DFT results

According to HSE06, the V_Pt⁰ defect (site 3 of 4) in Mg2RuPt9 (P4/mmm) (24-atom cell, from the pure elements) (remark: doubtful: it includes the strain energy of another functional's geometry) has a defect formation energy of 1.85 eV.